Calculated properties

amorphous WO3 with 4.1 × 10¹⁴ OH/cm² (model of W native oxide), reaction [C2H3O2]* + MoCl5 → Cl* + [C2H3O2]MoCl4 at a full inhibitor layer of acetic acid (bound by AcOH + OH* → C2H3O2* + H2O; 3.4 per nm²), A = 1.46 nm², P = 10 Pa by transition-state theory on HSE06-D3(BJ)//r2SCAN+rVV10 (remark: not checked against measurements; from a constrained structure, not a true saddle; one patch of a glass that a learned potential made; with estimated vibrations) => log10 of the net rate per site in s⁻¹, ignoring competing reactions (250 °C) -9.2, log10 of the net rate per site in s⁻¹, ignoring competing reactions (400 °C) -7.4, log10 of the net rate per site in s⁻¹, ignoring competing reactions (550 °C) -6.3
bare cubic TaN(100), distorted, reaction [C6H6N]* + Ta(NMe2)5 → NMe2* + [C6H6N]Ta(NMe2)4* (Ta(NMe2)5 = pentakis(dimethylamido)tantalum) at a full inhibitor layer of aniline (bound by aniline → C6H6N* + ½ H2; 3.9 per nm²), A = 1.54 nm², P = 10 Pa by transition-state theory on optB88-vdW//r2SCAN+rVV10 (remark: not checked against measurements; from a constrained structure, not a true saddle; its electronic state is in doubt; the final products' energy is unknown; the ideal slab's distortion is peculiar to this cell; with estimated vibrations) => log10 of the net rate per site in s⁻¹, ignoring competing reactions (150 °C) -87.2, log10 of the net rate per site in s⁻¹, ignoring competing reactions (250 °C) -71.6, log10 of the net rate per site in s⁻¹, ignoring competing reactions (350 °C) -61.0
clean TiN(100) surface, reaction Ru(EtCp)2 → C14H17Ru* + H* (by C-H scission, on the surface's metal atoms; Ru(EtCp)2 = bis(ethylcyclopentadienyl)ruthenium) at a full inhibitor layer of butanoic acid (bound by nPrCOOH → C4H7O2* + ½ H2; 5.6 per nm²), A = 1.78 nm², P = 10 Pa by transition-state theory on optB88-vdW//r2SCAN+rVV10 (remark: not checked against measurements; from a constrained structure, not a true saddle; the final products' energy is unknown; with estimated vibrations) => log10 of the net rate per site in s⁻¹, ignoring competing reactions (150 °C) -47.0, log10 of the net rate per site in s⁻¹, ignoring competing reactions (250 °C) -38.2, log10 of the net rate per site in s⁻¹, ignoring competing reactions (350 °C) -32.2
Si(100)-(2×1), with one H on each dimer atom, carrying the product of MoOCl4 → MoOCl3* + Cl* (opening one of the surface's Si-Si bonds), reaction MoCl3(μ-O)* + H2 → MoHCl2(μ-O)* + HCl, 1.18 nm² cell, gas at 10 Pa by transition-state theory on optB88-vdW//r2SCAN+rVV10 (remark: not checked against measurements; a lower path may exist; other bonds change too; the precursor's own reaction is doubtful) => log10 of the net rate per site in s⁻¹, ignoring competing reactions (150 °C) -9.3, log10 of the net rate per site in s⁻¹, ignoring competing reactions (250 °C) -7.1, log10 of the net rate per site in s⁻¹, ignoring competing reactions (350 °C) -5.6, log10 of the net rate per site in s⁻¹, ignoring competing reactions (450 °C) -4.5
a-HfO2 slab with 6.7 surface OH per nm², reaction O-H* + Hf(NMe2)4 → O-Hf(NMe2)3* + HNMe2 (Hf(NMe2)4 = tetrakis(dimethylamido)hafnium) at a full inhibitor layer of benzotriazole (bound by benzotriazole + OH* → C6H4N3* + H2O; 4.2 per nm²), A = 1.19 nm², P = 10 Pa by transition-state theory on HSE06-D3(BJ)//r2SCAN+rVV10 (remark: not checked against measurements; a higher saddle may lie on the way; a surface atom is drawn up, over an unknown barrier; an unconfirmed saddle; one patch of a glass that a learned potential made; with estimated vibrations) => log10 of the net rate per site in s⁻¹, ignoring competing reactions (150 °C) -38.1, log10 of the net rate per site in s⁻¹, ignoring competing reactions (250 °C) -31.8, log10 of the net rate per site in s⁻¹, ignoring competing reactions (350 °C) -27.6
Ru (0001), bare, reaction C6H9* + H2O → BuCCH + OH* at a full inhibitor layer of 1-hexyne (bound by BuCCH → C6H9* + ½ H2; 6.3 per nm²), A = 1.57 nm², P = 10 Pa by transition-state theory on r2SCAN+rVV10 (remark: this method missed its lab check on layers' densities and losses; a higher saddle may lie on the way; a lower path may exist; other bonds change too; the loss may only thin the layer) => log10 of the net rate per site in s⁻¹, ignoring competing reactions (150 °C) -19.0, log10 of the net rate per site in s⁻¹, ignoring competing reactions (250 °C) -13.7, log10 of the net rate per site in s⁻¹, ignoring competing reactions (350 °C) -10.1, log10 of the net rate per site in s⁻¹, ignoring competing reactions (450 °C) -7.6
clean NiAl(110) surface, reaction [C4H9S]* + HfCl4 → Cl* + [C4H9S]HfCl3 at a full inhibitor layer of butanethiol (bound by BuSH → C4H9S* + ½ H2; 6.5 per nm²), A = 0.92 nm², P = 10 Pa by transition-state theory on r2SCAN+rVV10 (remark: not checked against measurements; a higher saddle may lie on the way; an inhibitor lifts off the surface, over an unknown barrier; an unconfirmed saddle; the separated products may be too high; with estimated vibrations) => log10 of the net rate per site in s⁻¹, ignoring competing reactions (150 °C) -15.2, log10 of the net rate per site in s⁻¹, ignoring competing reactions (250 °C) -12.4, log10 of the net rate per site in s⁻¹, ignoring competing reactions (350 °C) -10.4
wurtzite CoO(0001) with 5.7 bridging OH per nm² (a model of cobalt's native oxide), reaction Ru(cymene)(chd) → C16H21Ru* + H* (by C-H scission, and then H2O leaves to the gas, taking the surface's OH with it; Ru(cymene)(chd) = (1,3-cyclohexadiene)(p-cymene)ruthenium), 1.40 nm² cell, gas at 10 Pa by transition-state theory on rev-vdW-DF2//r2SCAN+rVV10 (remark: this method missed its lab check on sticking probabilities; a lower path may exist; an upper limit; this method nearly closes the oxide's gap; with estimated vibrations) => log10 of the net rate per site in s⁻¹, ignoring competing reactions (150 °C) -5.9, log10 of the net rate per site in s⁻¹, ignoring competing reactions (250 °C) -5.3, log10 of the net rate per site in s⁻¹, ignoring competing reactions (350 °C) -4.9, log10 of the net rate per site in s⁻¹, ignoring competing reactions (450 °C) -4.5
hydroxyl-covered wurtzite ZnO(0001) (bridging OH coverage 5.6 nm⁻²), reaction [C6H6N]* + MoO2Cl2 → Cl* + [C6H6N]MoO2Cl at a full inhibitor layer of aniline (bound by aniline + OH* → C6H6N* + H2O; 4.9 per nm²), less one molecule per cell,, A = 1.44 nm², P = 10 Pa by transition-state theory on optB88-vdW//r2SCAN+rVV10 (remark: not checked against measurements; an unconfirmed saddle; the polar slab has an unscreened field; with estimated vibrations) => log10 of the net rate per site in s⁻¹, ignoring competing reactions (250 °C) 2.0, log10 of the net rate per site in s⁻¹, ignoring competing reactions (400 °C) 1.3, log10 of the net rate per site in s⁻¹, ignoring competing reactions (550 °C) 0.8
bare W(110), reaction C8H20NSi* + H2O → SiMe2(nBu)(NMe2) + OH* at a full inhibitor layer of butyl(dimethylamino)dimethylsilane (bound by SiMe2(nBu)(NMe2) → SiC8H20N* + ½ H2; 2.0 per nm²), 1.48 nm² cell, gas at 10 Pa by transition-state theory on rev-vdW-DF2//r2SCAN+rVV10 (remark: r2SCAN+rVV10 missed its lab check on layers' densities and losses; a higher saddle may lie on the way; the loss may only thin the layer) => log10 of the net rate per site in s⁻¹, ignoring competing reactions (150 °C) -5.4, log10 of the net rate per site in s⁻¹, ignoring competing reactions (250 °C) -4.2, log10 of the net rate per site in s⁻¹, ignoring competing reactions (350 °C) -3.4, log10 of the net rate per site in s⁻¹, ignoring competing reactions (450 °C) -2.8
a-Al2O3 slab with 7.2 surface OH per nm², reaction [C2H3O2]* + Mo(PhEt)2 → [C2H3O2]Mo(PhEt)* + PhEt (Mo(PhEt)2 = bis(ethylbenzene)molybdenum) at a full inhibitor layer of acetic acid (bound by AcOH + OH* → C2H3O2* + H2O; 5.4 per nm²), A = 1.11 nm², P = 10 Pa by transition-state theory on HSE06-D3(BJ)//r2SCAN+rVV10 (remark: not checked against measurements; an unconfirmed saddle; one patch of a glass that a learned potential made; the reference layer relaxed to a lower form; the slab has a lower form; with estimated vibrations) => log10 of the net rate per site in s⁻¹, ignoring competing reactions (150 °C) -11.7
methylated amorphous SiO2 (a model of SiOCH), with 2.8 Si-CH3 and 1.4 OH per nm², reaction [C7H17NO2Si]H* + Ru(EtCp)2 → [C7H17NO2Si]Ru(EtCp)* + EtCpH (Ru(EtCp)2 = bis(ethylcyclopentadienyl)ruthenium) at a full inhibitor layer of (3-aminopropyl)triethoxysilane (bound by APTES + H* → SiC7H18NO2* + C2H6O; 0.7 per nm²), 1.45 nm² cell, gas at 10 Pa by transition-state theory on HSE06-D3(BJ)//r2SCAN+rVV10 (remark: not checked against measurements; an unconfirmed saddle; one patch of a glass that a learned potential made; the separated products may be too high; the slab may have a lower form; with estimated vibrations) => log10 of the net rate per site in s⁻¹, ignoring competing reactions (150 °C) -22.7, log10 of the net rate per site in s⁻¹, ignoring competing reactions (250 °C) -17.6, log10 of the net rate per site in s⁻¹, ignoring competing reactions (350 °C) -14.4
amorphous Si3N4 with 4.3 NH2 and 4.3 NH per nm², reaction N-H* + Ir(MeCp)(chd) → N-Ir(MeCp)(chd·H)* (Ir(MeCp)(chd) = (1,3-cyclohexadiene)(methylcyclopentadienyl)iridium), 1.16 nm² cell, gas at 10 Pa by transition-state theory on ωB97M-V//r2SCAN+rVV10 (remark: r2SCAN+rVV10 missed its lab check on sticking probabilities; its edge-sharing tetrahedra may be unusually reactive; one patch of a glass that a learned potential made; the product can fall back, so it assumes a further step that takes 1 s; the saddle may be that of another motion; the slab has a lower form; with estimated vibrations) => log10 of the net rate per site in s⁻¹, ignoring competing reactions (150 °C) -17.0, log10 of the net rate per site in s⁻¹, ignoring competing reactions (250 °C) -16.2, log10 of the net rate per site in s⁻¹, ignoring competing reactions (350 °C) -16.1, log10 of the net rate per site in s⁻¹, ignoring competing reactions (450 °C) -16.0
monoclinic ZrO2(-111), hydroxylated (4.5 bridging OH per nm²), reaction MoCl5 → MoCl4* + Cl* at a full inhibitor layer of trimethoxy(propyl)silane (bound by Si(nPr)(OMe)3 + H* → SiC5H13O2* + CH4O; 2.3 per nm²), less one molecule per cell,, A = 1.33 nm², P = 10 Pa by transition-state theory on optB88-vdW//r2SCAN+rVV10 (remark: not checked against measurements; from a constrained structure, not a true saddle; in the adsorbed product the ligand only bridges to the surface; no saddle was found; other bonds change too; with estimated vibrations) => log10 of the net rate per site in s⁻¹, ignoring competing reactions (250 °C) 4.1, log10 of the net rate per site in s⁻¹, ignoring competing reactions (400 °C) 4.1, log10 of the net rate per site in s⁻¹, ignoring competing reactions (550 °C) 3.9
pristine NiSi(010) in the Pnma setting, where b is the smallest lattice parameter, reaction HfCp(NMe2)3 → Hf(C5H5)(NMe2)2* + NMe2* (with further changes of bonds; HfCp(NMe2)3 = (cyclopentadienyl)tris(dimethylamido)hafnium), A = 1.13 nm², P = 10 Pa by transition-state theory on rev-vdW-DF2//r2SCAN+rVV10 (remark: this method missed its lab check on sticking probabilities; crowded by its periodic images; other bonds change too; the product can fall back, so it assumes a further step that takes 1 s; the slab has a lower form) => log10 of the net rate per site in s⁻¹, ignoring competing reactions (150 °C) -3.1, log10 of the net rate per site in s⁻¹, ignoring competing reactions (250 °C) -4.3, log10 of the net rate per site in s⁻¹, ignoring competing reactions (350 °C) -6.9, log10 of the net rate per site in s⁻¹, ignoring competing reactions (450 °C) -8.8
bare Cu(111), reaction Ru(C6H6)(chd) → C12H13Ru* + H* (by C-H scission; Ru(C6H6)(chd) = (benzene)(1,3-cyclohexadiene)ruthenium) at a full inhibitor layer of aniline (bound by aniline → C6H6N* + ½ H2; 5.4 per nm²), less one molecule per cell,, 1.48 nm² cell, gas at 10 Pa by transition-state theory on rev-vdW-DF2//r2SCAN+rVV10 (remark: not checked against measurements; a higher saddle may lie on the way; a surface atom is drawn up, over an unknown barrier; an unconfirmed saddle; assumes that the H is carried off; with estimated vibrations) => log10 of the net rate per site in s⁻¹, ignoring competing reactions (150 °C) -37.3, log10 of the net rate per site in s⁻¹, ignoring competing reactions (250 °C) -30.3, log10 of the net rate per site in s⁻¹, ignoring competing reactions (350 °C) -25.5
model native oxide of Mo: a-MoO3, 4.1 OH nm⁻², reaction Hf(NMe2)4 → Hf(NMe2)3* + NMe2* (Hf(NMe2)4 = tetrakis(dimethylamido)hafnium) at a full inhibitor layer of pyridine (bound by pyridine → C5H4N* + H*; 2.0 per nm²), A = 1.46 nm², P = 10 Pa by transition-state theory on optB88-vdW//r2SCAN+rVV10 (remark: not checked against measurements; a structure isn't fully relaxed; a surface atom is drawn up, over an unknown barrier; from a constrained structure, not a true saddle; its electronic state is in doubt; one patch of a glass that a learned potential made; the product can fall back, so it assumes a further step that takes 1 s; with estimated vibrations) => log10 of the net rate per site in s⁻¹, ignoring competing reactions (250 °C) 2.3, log10 of the net rate per site in s⁻¹, ignoring competing reactions (350 °C) -0.6
amorphous Si2N2O with surface coverages of 1.7 nm⁻² for NH2, 3.4 nm⁻² for OH and 3.4 nm⁻² for NH, reaction O-H* + Ru(PhEt)(Et-chd) → O-Ru(Et-chd)(PhEt·H)* (Ru(PhEt)(Et-chd) = (1-ethyl-1,4-cyclohexadiene)(ethylbenzene)ruthenium), A = 1.18 nm², P = 10 Pa by transition-state theory on r2SCAN+rVV10 (remark: this method missed its lab check on sticking probabilities; a higher saddle may lie on the way; a lower path may exist; an unconfirmed saddle; crowded by its periodic images; from a constrained structure, not a true saddle; its edge-sharing tetrahedra may be unusually reactive; one patch of a glass that a learned potential made; the product can fall back, so it assumes a further step that takes 1 s; the slab has a lower form; with estimated vibrations) => log10 of the net rate per site in s⁻¹, ignoring competing reactions (150 °C) -18.3, log10 of the net rate per site in s⁻¹, ignoring competing reactions (250 °C) -17.9, log10 of the net rate per site in s⁻¹, ignoring competing reactions (350 °C) -17.6, log10 of the net rate per site in s⁻¹, ignoring competing reactions (450 °C) -17.4
bare Co(0001), reaction Ru(chd)(CO)3 → Ru(chd)(CO)2* + CO* (Ru(chd)(CO)3 = tricarbonyl(1,3-cyclohexadiene)ruthenium), 0.84 nm² cell, gas at 10 Pa by transition-state theory on optB88-vdW//r2SCAN+rVV10 (remark: r2SCAN+rVV10 missed its lab check on sticking probabilities; a lower path may exist; a structure isn't fully relaxed) => log10 of the net rate per site in s⁻¹, ignoring competing reactions (150 °C) 4.2, log10 of the net rate per site in s⁻¹, ignoring competing reactions (250 °C) 4.2, log10 of the net rate per site in s⁻¹, ignoring competing reactions (350 °C) 4.1, log10 of the net rate per site in s⁻¹, ignoring competing reactions (450 °C) 4.1
Pt (111), bare, reaction [C5H4N]* + MoCl5 → Cl* + [C5H4N]MoCl4* at a full inhibitor layer of pyridine (bound by pyridine → C5H4N* + ½ H2; 4.2 per nm²), A = 1.67 nm², P = 10 Pa by transition-state theory on optB88-vdW//r2SCAN+rVV10 (remark: not checked against measurements; each molecule is taken to wait as the bound ion; from a constrained structure, not a true saddle; the adsorbed precursor is ionized, so this holds only at about one per cell; the product can fall back, so it assumes a further step that takes 1 s; with estimated vibrations) => log10 of the net rate per site in s⁻¹, ignoring competing reactions (250 °C) -17.0, log10 of the net rate per site in s⁻¹, ignoring competing reactions (400 °C) -13.3, log10 of the net rate per site in s⁻¹, ignoring competing reactions (550 °C) -11.7
Cu2O(100) with a bridging OH density of 5.6 nm⁻², as a model of the native oxide on Cu, reaction Ru(EtCp)2 → C14H17Ru* + H* (by C-H scission, and then H2O leaves to the gas; Ru(EtCp)2 = bis(ethylcyclopentadienyl)ruthenium) at a full inhibitor layer of 3-hexyne (bound by hexyne + H* → C6H11*; 2.8 per nm²), less one molecule per cell,, A = 1.43 nm², P = 10 Pa by transition-state theory on rev-vdW-DF2//r2SCAN+rVV10 (remark: not checked against measurements; with estimated vibrations) => log10 of the net rate per site in s⁻¹, ignoring competing reactions (150 °C) -7.6, log10 of the net rate per site in s⁻¹, ignoring competing reactions (250 °C) -6.4, log10 of the net rate per site in s⁻¹, ignoring competing reactions (350 °C) -5.5